1. monoclinic HfO2, C dopant on an O site (CO), on O bonded to 4 Hf at 2.20 Å on average, magnetization 0 μB per cell at charge 0 and 1 μB per cell at charge -1: HISS (remark: one charge is never the lowest (negative U); a lower electronic state was found; from an extrapolated curve; such values missed their lab check) relaxation energy (charge -1, from the geometry of charge 0) 3.74 eV
2. beta-Si3N4, C interstitial defect (C_i), spin magnetic moments of 1 and 0 μB in charge states +3 and +2, respectively, metastable in charge state +2: HSE06 (remark: such values missed their lab check) relaxation energy (charge +3, from the geometry of charge +2) 1.57 eV, Huang Rhys factor (charge +3, from the geometry of charge +2) 22, effective phonon energy (charge +3, along the +3/+2 configuration coordinate) 66 meV, relaxation energy (charge +2, from the geometry of charge +3) 1.59 eV, Huang Rhys factor (charge +2, from the geometry of charge +3) 19, effective phonon energy (charge +2, along the +3/+2 configuration coordinate) 78 meV
3. low quartz (SiO2), Au dopant on a Si site (AuSi), spin state with total moment 0 μB for defect charge -1 and 1 μB for defect charge -2: DD-r2SCAN (remark: a lower electronic state was found; such values missed their lab check) relaxation energy (charge -1, from the geometry of charge -2) 2.41 eV, relaxation energy (charge -2, from the geometry of charge -1) 2.38 eV
4. wurtzite GaN (P63mc), Nb on Ga's site, net spin 1 μB at charge +1 and 2 μB at charge 0: r²SCAN (remark: one charge would lose its carrier to a band; such values missed their lab check) relaxation energy (charge +1, from the geometry of charge 0) 0.59 eV, Huang Rhys factor (charge +1, from the geometry of charge 0) 11, effective phonon energy (charge +1, along the +1/0 configuration coordinate) 48 meV, effective phonon energy (charge 0, along the +1/0 configuration coordinate) 45 meV, emission width at 0 K (hole capture at charge 0) 0.43 eV